Formula & Space group & Case & Method & Hole conductivity effective mass (directional harmonic mean) [m0] & E_strained − E_unstrained [meV/atom] & τ [GPa] \\
\hline
Ta2O5 & Pmm2, orthorhombic & +0.75% shear deformation between [001] and [100] & optB88-vdW & 1.806 & 0.150 & 0.508 \\